Calculated properties

Formula  Symmetry  System  Method  DOS near E_F (about ±0.4 eV) [states/eV per atom]
Hf8CN4  R-3m  W_Hf (3-fold site), 1 out of 32  BEEF-vdW  0.445